r²SCAN on HSE06 geometries predicts that Cl on the C site adjacent to Sc on the Si site in 4H-silicon carbide (4H polytype, charge +1, spin 1/2, on the quasi-cubic site of C and the quasi-cubic site of Si, about Cs symmetry, nucleus: Si with 4 C at 1.89 to 1.90 Å and 1 Si at 2.61 Å, 2.61 Å from the atom with the most spin, mean of 2 alike) has a net spin on the atom (in its Voronoi cell) of 0.061 electrons. HSE06 predicts that N on the O site adjacent to interstitial Li in monoclinic hafnium oxide (charge -1, spin 1/2, on the O site with 4 Hf at a mean 2.20 Å, about C1 symmetry, nucleus: Hf with 7 O at 2.11 to 2.26 Å and 1 Li at 2.80 Å, with the most spin) (remark: this charge is never the stable one) has a net spin on the atom (in its Voronoi cell) of 0.230 electrons, a net s spin on the atom (in its PAW sphere) of 0.001 electrons, a net p spin on the atom (in its PAW sphere) of 0.003 electrons and a net d spin on the atom (in its PAW sphere) of 0.208 electrons. HSE06 predicts that O on the P site adjacent to a Ga monovacancy in 3C-gallium phosphide (charge 0, spin 1, about C3v symmetry, nucleus: P with 3 Ga at 2.34 to 2.36 Å, with the most spin, mean of 3 alike) has a net spin on the atom (in its Voronoi cell) of 0.464 electrons, a net s spin on the atom (in its PAW sphere) of 0.028 electrons and a net p spin on the atom (in its PAW sphere) of 0.247 electrons. r²SCAN on HSE06 geometries gives substitutional Zn adjacent to interstitial Ni in diamond cubic silicon (charge 0, spin 1, about C3v symmetry, nucleus: Ni with 1 Zn at 2.30 Å and 6 Si at 2.48 to 2.59 Å, part of the defect and with the most spin) (remark: the ground state is unsure) a net spin on the atom (in its Voronoi cell) of 0.652 electrons. r²SCAN on HSE06 geometries predicts that F on O's site next to interstitial H in HfSiO4 (I41/amd) (charge -1, spin 1/2, about C1 symmetry, nucleus: F with 1 Si at 1.98 Å, 1 H at 2.03 Å and 2 Hf at 2.25 to 2.26 Å, part of the defect, 2.26 Å from the atom with the most spin) (remark: this charge is never the stable one) has a net spin on the atom (in its Voronoi cell) of 0.029 electrons. DD-PBE0 on HSE06 geometries gives Zn on the Hf site in ordered Hf$_{0.5}$Zr$_{0.5}$O$_2$ (Pc) (polar orthorhombic phase, Hf and Zr in alternate (001) planes, charge -1, spin 1/2, about C1 symmetry, nucleus: Hf with 7 O at 2.02 to 2.26 Å, 2.26 Å from the atom with the most spin) (remark: this charge is never the stable one) a net spin on the atom (in its Voronoi cell) of -0.011 electrons. HSE06 gives Ni on the Si site in sinoite (disilicon dinitride oxide) (charge -1, spin 3/2, about C1 symmetry, nucleus: Si with 1 O at 1.63 Å and 3 N at 1.69 to 1.73 Å, 3.05 Å from the atom with the most spin) a net spin on the atom (in its Voronoi cell) of 0.010 electrons, a net p spin on the atom (in its PAW sphere) of 0.001 electrons and a net d spin on the atom (in its PAW sphere) of 0.005 electrons. r²SCAN on HSE06 geometries gives the O self-interstitial adjacent to the O self-interstitial in A-lanthanum oxide (charge -1, spin 1/2, about C1 symmetry, nucleus: La with 7 O at 2.32 to 2.78 Å, 4.81 Å from the atom with the most spin) (remark: this charge is never the stable one) a net spin on the atom (in its Voronoi cell) of 0.008 electrons.